At the HISS level, Cu2Si (No. 225) shows a volume per atom of 14.0 Å^3/atom.

At the DFT-HSE06 level, ZnMg3Si2O8 (No. 8) (+1% axial strain in the [001] direction) shows a calculated lowest direct bandgap of 5.726 eV, a total energy per atom referenced to zero strain of 0.834 meV atom⁻¹ and a σ_uniaxial (tensile > 0) of 3.046 GPa.

According to PET-MAD-S 1.6 (machine-learned potential), ordered Ta0.5Nb0.5Bi (No. 25) has a volume per atom of 22.9 Å^3/atom.

At the WC level, Mg4RbAs3 (No. 123) shows a calculated lowest direct bandgap of 1.238 eV.

At the r2SCAN+D3(BJ)-ATM+SOC level, GaTlLa4Mg2N2 (No. 139) shows a calculated Eg of 0.00 eV.

According to DFT-HSE06, Zn3Cd2S3Se2 (No. 160) has a calculated Eg of 1.71 eV.

At the MACE-MPA-0 (machine-learned potential) level, NiB4 (No. 166) shows a volume per atom of 7.4 Å^3/atom.

According to DFT-PBEsol, ZrBa2GeO6 (No. 225) (remark: without LO-TO splitting) has a top zone-centre optical mode of 749 1/cm.

According to PET-OMat-S+D3(BJ) (machine-learned potential), AlAuTe2 (No. 166) has a heat of formation of -0.14 eV atom⁻¹.

According to WC, ErPdCu4 (F-43m) has a D(E) averaged from about 0.2 eV below to about 0.2 eV above EF of 3.132 states/eV per atom, an electron spin polarization in an energy window around EF of -88.43 % and a maximum local spin moment of 2.553 μB.

According to DFT-r2SCAN, GaMoNbSc (No. 99) has a D(E) averaged from about 0.2 eV below to about 0.2 eV above EF of 0.650 states/eV per atom and an average band velocity magnitude at EF of 3.361 10⁵ m/s.

According to DFT-PBEsol, fcc Cu (-1% axial strain in the [001] direction) has a D(E) averaged from about 0.2 eV below to about 0.2 eV above EF of 0.298 states/eV per atom, an average band velocity magnitude at EF of 10.87 10⁵ m/s, a direction-averaged ωp of 9.096 eV, an unscreened plasma energy in the basal plane of 9.097 eV, a c-axis Drude plasma frequency of 9.095 eV and an orientationally averaged ρλ figure of merit of 6.496 10⁻¹⁶ Ω m². In the lab, unstrained Cu (Fm-3m) shows a plasma energy of 8.7 eV (Drude fit with constant interband permittivity), a plasma energy of 9.3 eV (optical constants) and a plasma energy of 8.4 eV (300 K, infrared Drude fit).